Computed values

Compound & Case & Method & Remark & Result \\
\hline
free-standing (110) slab of nonpolar orthorhombic (Pbcn) HfO$_{2}$ with 4 cation layers & indices for (a, b, c) = (4.9, 5.7, 5.2) Å, 2 H$_{2}$O(ads) per 39 Å² on each side & r2SCAN+rVV10 & not checked against measurements & average bond length in cation layer 1 from the surface (averaged over both surfaces) 2.078 Å; average bond length in cation layer 2 from the surface (averaged over both surfaces) 2.081 Å \\
unsupported 5-cation-layer (111) slab cleaved from ferroelectric o-ZrO$_{2}$ (Pca21) & polar axis [001], adsorbed species: OH⁻ (positive face) and H⁺ (negative face), 2 each per 46 Å² & r2SCAN+rVV10 & not checked against measurements & average bond length d$_{avg}$ in cation layer 1 counted from the face on the positive side of the polarization 2.129 Å; average bond length d$_{avg}$ in cation layer 2 counted from the face on the positive side of the polarization 2.155 Å; average bond length d$_{avg}$ in cation layer 3 counted from the face on the positive side of the polarization 2.157 Å; average bond length d$_{avg}$ in cation layer 4 counted from the face on the positive side of the polarization 2.154 Å; average bond length d$_{avg}$ in cation layer 5 counted from the face on the positive side of the polarization 2.129 Å \\
unsupported 12-cation-layer (101) slab cleaved from ferroelectric o-Hf$_{0.5}$Zr$_{0.5}$O$_{2}$ (Pca21) & polar axis [001], Hf planes alternating with Zr planes, 1×2 cell, 1 × (O²⁻ adsorbed on the + face, O²⁻ removed from the − face) per 74 Å² cell & r2SCAN+rVV10 & not checked against measurements & average bond length d$_{avg}$ in cation layer 1 counted from the face on the positive side of the polarization 2.046 Å; average bond length d$_{avg}$ in cation layer 2 counted from the face on the positive side of the polarization 2.125 Å; average bond length d$_{avg}$ in cation layer 3 counted from the face on the positive side of the polarization 2.139 Å; average bond length d$_{avg}$ in cation layer 4 counted from the face on the positive side of the polarization 2.140 Å; average bond length d$_{avg}$ in cation layer 5 counted from the face on the positive side of the polarization 2.140 Å; average bond length d$_{avg}$ in cation layer 6 counted from the face on the positive side of the polarization 2.139 Å \\